Ag substituting for Ni in TaNi (P63/mmc) (1 in 18) was studied in DFT-LDA, where its average DOS within approximately ±0.4 eV of the Fermi level equals 1.091 states/eV per atom. Neutral Vac_Cu (12-fold site) in Cu2Si (P-62m) (supercell of 27 atoms) was studied in DFT (PBEsol), where its average DOS within approximately ±0.4 eV of the Fermi level equals 0.267 states/eV per atom. A neutral Cr vacancy in CrNi3 (P63/mmc) (24-atom cell) was studied in HSE06 hybrid DFT, where its average DOS within approximately ±0.4 eV of the Fermi level equals 0.397 states/eV per atom, its DOS spin polarization near EF equals -22.97 %, its total spin moment per cell equals 7.154 μB and its maximum local spin moment equals 3.557 μB. Neutral Vac_Hf (site 2 of 3) in Hf5N6Y (C2/m) (supercell of 36 atoms) was studied in OFR2, where its average DOS within approximately ±0.4 eV of the Fermi level equals 0.229 states/eV per atom. Within DFT (PBEsol), neutral Vac_C in AsC2SeTi4 (P-6m2) (supercell of 32 atoms) is found to have an average DOS within approximately ±0.4 eV of the Fermi level of 0.483 states/eV per atom. Neutral Vac_Mg in AlMgRu4Sc2 (P4/mmm) (supercell of 32 atoms) was studied in HSE06 hybrid DFT, where its average DOS within approximately ±0.4 eV of the Fermi level equals 0.744 states/eV per atom. Within HSE12, Cd3SnSe4 (P4/mmm) is found to have an average DOS within approximately ±0.4 eV of the Fermi level of 0.073 states/eV per atom. Neutral Vac_Pt in AlMgNiPt (F-43m) (supercell of 32 atoms) was studied in DFT (PBEsol), where its average DOS within approximately ±0.4 eV of the Fermi level equals 0.442 states/eV per atom. Nb9Bi2S16 (Cm) (close pair) was studied in HSE06+D3(BJ), where its average DOS within approximately ±0.4 eV of the Fermi level equals 0.347 states/eV per atom. CeCuLaMg4Pt (Amm2) was studied in HSE06 hybrid DFT, where its average DOS within approximately ±0.4 eV of the Fermi level equals 0.449 states/eV per atom, its DOS spin polarization near EF equals 2.84 % and its maximum local spin moment equals 0.999 μB. In2NiRh4Zn (P4/mmm) was studied in DFT (PBEsol), where its average DOS within approximately ±0.4 eV of the Fermi level equals 0.730 states/eV per atom, its DOS spin polarization near EF equals -35.66 % and its maximum local spin moment equals 0.892 μB. Neutral Vac_O (site 4 of 4) in Ir2O8TiW (Cmm2) (supercell of 24 atoms) was studied in DFT (PBEsol), where its average DOS within approximately ±0.4 eV of the Fermi level equals 0.121 states/eV per atom.